Simulation summary

a-InGaZnO (In:Ga:Zn = 4:2:3), O atom (bonded to 1 Ga and 3 Zn at 1.89 to 2.03 Å), sample 2, generated by quenching, no defect introduced; r2SCAN (remark: such values missed their lab check; a learned potential made the glass); oxygen-17 quadrupolar coupling C_Q -1.79 MHz; electric field gradient asymmetry parameter 0.48
amorphous Ga-Zn-O with Ga:Zn = 1:1, O atom (bonded to 3 Ga; 3.12 Å from the defect) at an O vacancy (charge 0; the missing O was bonded to 2 Ga and 1 Zn; nearest metals Zn at 1.6 Å, Ga at 1.6 Å, Ga at 2.7 Å, Zn at 3.7 Å and Ga at 3.7 Å); HSE06 on r2SCAN geometries (remark: such values missed their lab check; a learned potential made the glass; the sign means little, as η is near 1); oxygen-17 quadrupolar coupling C_Q -6.57 MHz
low-density amorphous structure of InGaZnO₄ at 5.53 grams per cubic centimetre, O atom (bonded to 1 In and 2 Zn; 2.49 Å from the defect) at interstitial H (charge -1; as H on metal; nearest metals Zn at 1.6 Å, In at 2.0 Å, Zn at 3.2 Å, Zn at 3.3 Å and In at 3.7 Å); HSE06 on r2SCAN geometries (remark: such values missed their lab check; a learned potential made the glass; usually not the lowest form at this charge); oxygen-17 quadrupolar coupling C_Q 5.75 MHz
a-InGaZnO (In:Ga:Zn = 5:1:3), O atom (bonded to 3 In; 3.87 Å from the defect) at an O vacancy holding two H (charge 0; as two H on metals; the missing O was bonded to 3 In and 1 Zn; nearest metals In at 2.0 Å, In at 2.5 Å, Zn at 2.5 Å, In at 2.7 Å and In at 2.8 Å); LAK on r2SCAN geometries (remark: such values missed their lab check; a learned potential made the glass; includes a lasting rearrangement of the glass); oxygen-17 quadrupolar coupling C_Q 3.63 MHz
amorphous In-Ga-Zn oxide (In:Ga:Zn = 1:3:2), O atom (bonded to 1 In, 1 Ga and 2 Zn at 1.95 to 2.20 Å), defect-free, quenched sample 3; HSE06 on r2SCAN geometries (remark: such values missed their lab check; a learned potential made the glass); oxygen-17 quadrupolar coupling C_Q -2.16 MHz
a-Ga₂O₃, O atom (bonded to 3 Ga; 3.30 Å from the defect) at interstitial H (charge -1; as H on metal; nearest metals Ga at 1.5 Å, Ga at 2.9 Å, Ga at 2.9 Å, Ga at 3.0 Å and Ga at 3.0 Å); HSE06 on r2SCAN geometries (remark: such values missed their lab check; a learned potential made the glass; usually not the lowest form at this charge; includes a lasting rearrangement of the glass); oxygen-17 quadrupolar coupling C_Q 5.23 MHz
a-InGaZnO (In:Ga:Zn = 3:2:1), O atom (bonded to 3 In and 1 Ga; 3.33 Å from the defect) at interstitial H (charge +1; as a hydroxyl; nearest metals Ga at 2.4 Å, In at 2.6 Å, Zn at 2.6 Å, Ga at 2.8 Å and In at 3.1 Å); HSE06 on r2SCAN geometries (remark: such values missed their lab check; a learned potential made the glass); oxygen-17 quadrupolar coupling C_Q -2.26 MHz
a-InGaZnO (In:Ga:Zn = 2:1:1), O atom (bonded to 2 In and 1 Ga; 2.68 Å from the defect) at an O vacancy holding two H (charge 0; as two H on metals; the missing O was bonded to 2 Ga and 1 Zn; nearest metals Ga at 1.9 Å, Zn at 1.9 Å, Ga at 2.2 Å, Ga at 2.8 Å and In at 3.6 Å); r2SCAN (remark: such values missed their lab check; a learned potential made the glass; includes a lasting rearrangement of the glass); oxygen-17 quadrupolar coupling C_Q 5.67 MHz; electric field gradient asymmetry parameter 0.36
amorphous In-Ga-Zn oxide (In:Ga:Zn = 1:2:1), O atom (bonded to 1 In and 2 Ga; 3.99 Å from the defect) at interstitial H (charge -1; as a hydroxyl; nearest metals Ga at 2.3 Å, In at 2.5 Å, Ga at 2.6 Å, In at 2.8 Å and Ga at 2.9 Å); LAK on r2SCAN geometries (remark: such values missed their lab check; a learned potential made the glass; it may ionize in a larger cell; metals trap two of the electrons, and in HSE06 such forms are almost never as stable as charge +1; includes a lasting rearrangement of the glass); oxygen-17 quadrupolar coupling C_Q 3.86 MHz
a-InGaZnO (In:Ga:Zn = 3:1:1), O atom (bonded to 1 In, 1 Ga and 1 Zn; 3.30 Å from the defect) at an O vacancy (charge 0; the missing O was bonded to 2 In and 2 Zn; nearest metals In at 1.8 Å, Zn at 2.0 Å, Zn at 2.1 Å, In at 2.4 Å and Zn at 3.2 Å); HSE06 on r2SCAN geometries (remark: such values missed their lab check; a learned potential made the glass); oxygen-17 quadrupolar coupling C_Q -3.46 MHz
amorphous In-Zn oxide (In:Zn = 1:3), O atom (bonded to 4 In at 2.18 to 2.25 Å), defect-free, quenched sample 3; r2SCAN (remark: such values missed their lab check; a learned potential made the glass); oxygen-17 quadrupolar coupling C_Q -2.14 MHz; electric field gradient asymmetry parameter 0.37
amorphous In-Zn-O with In:Zn = 2:1, O atom (bonded to 4 In; 2.85 Å from the defect) at interstitial H (charge -1; as a hydroxyl; nearest metals In at 2.6 Å, Zn at 2.7 Å, In at 2.7 Å, In at 2.7 Å and Zn at 2.8 Å); LAK on r2SCAN geometries (remark: such values missed their lab check; a learned potential made the glass; it may ionize in a larger cell; metals trap two of the electrons, and in HSE06 such forms are almost never as stable as charge +1); oxygen-17 quadrupolar coupling C_Q 1.73 MHz
amorphous In-Ga-Zn oxide (In:Ga:Zn = 2:2:1), O atom (bonded to 2 In and 1 Ga at 1.83 to 2.16 Å), defect-free, quenched sample 1; r2SCAN (remark: such values missed their lab check; a learned potential made the glass); oxygen-17 quadrupolar coupling C_Q 4.69 MHz; electric field gradient asymmetry parameter 0.49
amorphous In-Ga-O with In:Ga = 2:1, O atom (bonded to 3 In and 1 Ga at 1.96 to 2.42 Å), sample 2, generated by quenching, no defect introduced; HSE06 on r2SCAN geometries (remark: such values missed their lab check; a learned potential made the glass); oxygen-17 quadrupolar coupling C_Q 3.76 MHz
a-InGaZnO (In:Ga:Zn = 1:1:4), O atom (bonded to 1 In and 3 Zn; 2.99 Å from the defect) at an O vacancy holding one H (charge -1; as H on metal; the missing O was bonded to 1 In, 1 Ga and 1 Zn; nearest metals Ga at 2.0 Å, In at 2.1 Å, Zn at 2.4 Å, In at 3.2 Å and Zn at 3.5 Å); HSE06 on r2SCAN geometries (remark: such values missed their lab check; a learned potential made the glass; it may ionize in a larger cell; metals trap two of the electrons, and in HSE06 such forms are almost never as stable as charge +1); oxygen-17 quadrupolar coupling C_Q -2.89 MHz
a-InGaZnO (In:Ga:Zn = 2:1:2), O atom (bonded to 2 In and 2 Zn at 2.03 to 2.25 Å), sample 4, generated by quenching, no defect introduced; HSE06 on r2SCAN geometries (remark: such values missed their lab check; a learned potential made the glass; the sign means little, as η is near 1); oxygen-17 quadrupolar coupling C_Q 3.54 MHz
a-InGaZnO (In:Ga:Zn = 3:1:2), O atom (bonded to 4 Zn; 3.17 Å from the defect) at an O vacancy (charge +2; the missing O was bonded to 1 In, 1 Ga and 2 Zn; nearest metals Zn at 2.0 Å, Zn at 2.3 Å, In at 2.6 Å, Ga at 2.6 Å and In at 3.3 Å); r2SCAN (remark: such values missed their lab check; a learned potential made the glass); oxygen-17 quadrupolar coupling C_Q -1.44 MHz; electric field gradient asymmetry parameter 0.74
amorphous In-Ga-Zn oxide (In:Ga:Zn = 10:1:1), O atom (bonded to 2 In, 1 Ga and 1 Zn at 1.86 to 2.57 Å), defect-free, quenched sample 1; HSE06 on r2SCAN geometries (remark: such values missed their lab check; a learned potential made the glass); oxygen-17 quadrupolar coupling C_Q 2.41 MHz
amorphous In-Zn-O with In:Zn = 1:5, O atom (bonded to 4 Zn; 3.23 Å from the defect) at interstitial H (charge -1; as H on metal; nearest metals Zn at 1.6 Å, Zn at 1.7 Å, Zn at 2.7 Å, Zn at 2.7 Å and Zn at 2.8 Å); r2SCAN (remark: such values missed their lab check; a learned potential made the glass; usually not the lowest form at this charge; the sign means little, as η is near 1); oxygen-17 quadrupolar coupling C_Q 2.21 MHz; electric field gradient asymmetry parameter 0.92
amorphous Ga-Zn-O with Ga:Zn = 1:5, O atom (bonded to 1 Ga and 2 Zn; 3.91 Å from the defect) at interstitial H (charge -1; as a hydroxyl; nearest metals Zn at 2.3 Å, Zn at 2.4 Å, Ga at 2.5 Å, Zn at 2.5 Å and Zn at 2.6 Å); r2SCAN (remark: such values missed their lab check; a learned potential made the glass; it may ionize in a larger cell; metals trap two of the electrons, and in HSE06 such forms are almost never as stable as charge +1; includes a lasting rearrangement of the glass); oxygen-17 quadrupolar coupling C_Q 5.03 MHz; electric field gradient asymmetry parameter 0.63
a-InGaZnO (In:Ga:Zn = 1:3:6), O atom (bonded to 1 In, 2 Ga and 1 Zn; 2.91 Å from the defect) at an O vacancy (charge +2; the missing O was bonded to 1 In and 2 Zn; nearest metals In at 2.1 Å, Zn at 2.3 Å, Zn at 3.0 Å, Ga at 3.3 Å and Zn at 3.4 Å); r2SCAN (remark: such values missed their lab check; a learned potential made the glass); oxygen-17 quadrupolar coupling C_Q 2.11 MHz; electric field gradient asymmetry parameter 0.56
a-InGaZnO (In:Ga:Zn = 2:3:1), O atom (bonded to 3 Ga at 1.85 to 1.95 Å), sample 1, generated by quenching, no defect introduced; HSE06 on r2SCAN geometries (remark: such values missed their lab check; a learned potential made the glass); oxygen-17 quadrupolar coupling C_Q 6.00 MHz
amorphous In-Ga-Zn oxide (In:Ga:Zn = 5:1:6), O atom (bonded to 1 In and 3 Zn; 3.09 Å from the defect) at an O vacancy holding one H (charge -1; as H on metal; the missing O was bonded to 1 In, 1 Ga and 2 Zn; nearest metals Zn at 2.0 Å, In at 2.1 Å, Zn at 2.3 Å, Ga at 2.4 Å and Zn at 2.9 Å); HSE06 on r2SCAN geometries (remark: such values missed their lab check; a learned potential made the glass; it may ionize in a larger cell; metals trap two of the electrons, and in HSE06 such forms are almost never as stable as charge +1); oxygen-17 quadrupolar coupling C_Q 3.08 MHz
amorphous In-Zn oxide (In:Zn = 1:1), O atom (bonded to 2 In and 2 Zn; 2.72 Å from the defect) at an O vacancy holding two H (charge +2; as one H on metal and a hydroxyl; the missing O was bonded to 2 In and 1 Zn; nearest metals Zn at 1.9 Å, In at 2.0 Å, In at 2.3 Å, In at 3.2 Å and In at 3.4 Å); HSE06 on r2SCAN geometries (remark: such values missed their lab check; a learned potential made the glass; the sign means little, as η is near 1); oxygen-17 quadrupolar coupling C_Q 0.83 MHz
amorphous In-Ga-O with In:Ga = 1:1, O atom (bonded to 4 In at 2.16 to 2.32 Å), sample 4, generated by quenching, no defect introduced; HSE06 on r2SCAN geometries (remark: such values missed their lab check; a learned potential made the glass); oxygen-17 quadrupolar coupling C_Q -2.07 MHz